First-principles data

1. amorphous Si3N4, surface groups: 4.3 NH2/nm² + 4.3 NH/nm², reaction [CHO2]* + Ru(EtCp)2 → EtCp* + [CHO2]Ru(EtCp) (Ru(EtCp)2 = bis(ethylcyclopentadienyl)ruthenium) at a full inhibitor layer of HCOOH (bound by HCOOH + NH2* → CHO2* + NH3; 4.3 per nm²), 1.16 nm² cell, gas at 10 Pa: transition-state theory on r²SCAN+rVV10 (remark: not checked against measurements; a higher saddle may lie on the way; from a constrained structure, not a true saddle; its edge-sharing tetrahedra may be unusually reactive; one patch of a glass that a learned potential made; the slab has a lower form; with estimated vibrations) log10 A (s⁻¹), reaction from the adsorbed state, 250 °C 12.9, base-10 logarithm of the unimolecular rate constant from the adsorbed state in s⁻¹ at 250 °C -27.5
2. Ir self-diffusion along the Σ7 (321)[-111] symmetric tilt grain boundary in fcc Ir: RPBE (remark: the same calculation in r2SCAN missed its lab check) V_Ir migration barrier along [-111] 0.60 eV, V_Ir migration barrier along [1-45] 1.18 eV, Ir self-interstitial migration energy along [-111] 1.21 eV, Ir self-interstitial migration energy along [1-45] 1.56 eV
3. gas-phase reaction [CoI2]2 → 2 CoI2: a collision-limit estimate on ωB97M(2)//PBE0-D3(BJ) (remark: not checked against measurements; a ground state's spin is unsure; spin-orbit coupling is treated only roughly) maximum possible log10 k∞ at 200 °C, k∞ in s⁻¹ 2.2, maximum possible log10 k∞ at 300 °C, k∞ in s⁻¹ 4.9, maximum possible log10 k∞ at 400 °C, k∞ in s⁻¹ 6.8
4. single Se atom on a freestanding h-BN monolayer with one B vacancy: r²SCAN+rVV10 (remark: only between two bound sites, not for getting free; leaving the opening costs more) zero-point correction to the barrier to pass through the sheet from where it lands -0.01 eV
5. non-crystalline HfO2 with 6.7 surface OH groups per square nanometer, reaction O-H* + Ti(NMe2)4 → O-Ti(NMe2)3* + HNMe2 (Ti(NMe2)4 = tetrakis(dimethylamido)titanium), 1.19 nm² cell: optB88-vdW//r²SCAN+rVV10 (remark: r2SCAN+rVV10 missed its lab check on barriers; one patch of a glass that a learned potential made; other bonds change too) energy of the transition state with respect to the separated reactants -1.56 eV
6. tetragonal MoGe2: r²SCAN + Boltzmann transport with electron-phonon scattering (remark: this method missed its lab check on Hall coefficients for a constant mean free path) weak-field ordinary Hall coefficient at 295 K with the magnetic field along the a axis -7.62 ×10⁻¹⁰ m³/C, 295 K low-field ordinary Hall coefficient (B along c, electrons negative, holes positive) 57.3 ×10⁻¹⁰ m³/C, ordinary Hall effect (OHE) coefficient averaged over orientations at 295 K (weak field, negative for electrons) 14.0 ×10⁻¹⁰ m³/C, lattice-scattering-limited Hall mobility at 295 K based on averages over directions 51 cm² V⁻¹ s⁻¹
7. alpha-Al2O3 (R-3c), C on Al's site next to interstitial H, charge 0, C3 symmetry, local vibrational mode: the 2nd highest of 4, a bend or wag of H across its bond to C, 2-fold degenerate: r²SCAN ω_harm 1416 cm⁻¹, wavenumber ν̃ in the harmonic approximation for ²H on the defect's H site 1045 cm⁻¹
8. amorphous AlOF, ligand transfer F* + Si(CH3)4 → CH3* + SiF(CH3)3, which hands CH3 to a top Al atom (originally bonded to 4 F and 2 O), 1.39 nm² cell: ωB97M-V//r²SCAN+rVV10 (remark: not checked against measurements; one site of one small amorphous model; the starting site has a lower form) E_ads before reaction (negative = bound) -0.62 eV, reaction energy from the separated reactants to the adsorbed products, before desorption 0.31 eV
9. F-substituted In2O3 (Ia-3, 2.08% of O atoms replaced, dopant density 9.5×10²⁰ cm⁻³), periodic array of neutral dopants, at the undoped r2SCAN lattice, no spin-orbit coupling: LAK on r²SCAN geometries (remark: not checked against measurements) electron–dopant coupling strength (RMS matrix element × cell volume, Δk = 0.62 Å⁻¹, 1.21 eV from the CB edge) 31 eV Å³
10. trigonal copper phosphide (Cu3P) (#164), r2SCAN structure: LAK + Boltzmann transport with a constant mean free path (remark: the same calculation in r2SCAN missed its lab check; the lattice has imaginary phonons at 295 K in one or more functionals; a component's sign depends on the scattering that is assumed) weak-field ordinary Hall coefficient at 295 K with the magnetic field along the a axis 0.520 ×10⁻¹⁰ m³/C, 295 K low-field ordinary Hall coefficient (B along c, electrons negative, holes positive) 4.06 ×10⁻¹⁰ m³/C, ordinary Hall effect (OHE) coefficient averaged over orientations at 295 K (weak field, negative for electrons) 1.70 ×10⁻¹⁰ m³/C
11. gaseous AlBr3(py), name: tribromo(pyridine)aluminium: r²SCAN-D4//ωB97X-D3(BJ) (remark: not checked against measurements) vertical ionisation energy (VIE) 9.02 eV, adiabatic ionization energy 8.84 eV, vertical EA 1.05 eV, AEA 1.56 eV, anion VDE 1.82 eV
12. amorphous indium gallium zinc oxide with an atomic ratio of In:Ga:Zn = 1:1:4, O atom (bonded to 1 In and 2 Zn; 3.11 Å from the defect) at interstitial H (charge -1; as a hydroxyl; nearest metals Zn at 2.2 Å, Zn at 2.3 Å, In at 2.5 Å, Zn at 2.7 Å and Zn at 2.9 Å): HSE06 on r²SCAN geometries (remark: such values missed their lab check; a learned potential made the glass; metals trap two of the electrons, and in HSE06 such forms are almost never as stable as charge +1; includes a lasting rearrangement of the glass) ¹⁷O quadrupole coupling constant (C_Q) 3.93 MHz
13. the reaction OSiO* → SiO* + O* on Al-terminated RuAl(100): harmonic transition-state theory on rev-vdW-DF2 (remark: this method missed its lab check on barriers) log10 of the forward rate coefficient in s⁻¹ at 200 °C -2.1, log10 of the forward rate coefficient in s⁻¹ at 300 °C 0.5, log10 of the forward rate coefficient in s⁻¹ at 400 °C 2.2, log10 of the backward rate constant in site⁻¹ s⁻¹ at 300 °C and unit coverages 8.8
14. Si–C bond-breaking reaction of Si(CH2SiH3)2(OH)-CH2SiH3 (a cluster modeling SiC or SiCO) with F⁻ in water, 3 further explicit waters, etchant at 1 mol/L, associative path: ωB97M-V/SMD//B3LYP-D4 (remark: this method missed its lab check) activation free energy at 25 °C (largest rise from the reactants or any earlier minimum) 145.2 kJ mol⁻¹, log10 of the Eyring rate constant per bond (s⁻¹) at 25 °C and 1 M etchant -12.6, decimal logarithm of the second-order Eyring rate coefficient per bond in dm³ mol⁻¹ s⁻¹ at 25 °C and infinite dilution -12.6
15. reaction NbCl5(g) + 2 SiCl4(g) + 13/2 H2(g) → NbSi2(s) + 13 HCl(g): optB88-vdW//rev-vdW-DF2 (remark: this method missed its lab check, putting depositions too far uphill) ΔE_el for the reaction 8.77 eV, Δ_rG at 200 °C, p_i = 1 bar for every gas 6.15 eV, Δ_rG at 300 °C, p_i = 1 bar for every gas 5.60 eV, Δ_rG at 400 °C, p_i = 1 bar for every gas 5.06 eV
16. gas-phase reaction CH3CH2CCH → CH3CHCCH + H: a collision-limit estimate on CCSD(T)//PBE0-D3(BJ) with Lindemann falloff (remark: not checked against measurements) log10 of the upper limit to the rate constant in s⁻¹ at 300 °C in 100 Pa of N2 -16.6